- Ge3PtSr in I4mm, #107: r²SCAN orbital-resolved DOS at EF for Sr 4d (eV⁻¹ per Sr atom) 0.17, orbital-resolved DOS at EF for Pt 5d (eV⁻¹ per Pt atom) 0.22, orbital-resolved DOS at EF for Ge 4s (eV⁻¹ per Ge atom) 0.041, orbital-resolved DOS at EF for Ge 4p (eV⁻¹ per Ge atom) 0.30
- Cs3F6Li2 in I4/mmm, #139: r²SCAN orbital-resolved DOS at EF for F 2p (eV⁻¹ per F atom) 0.69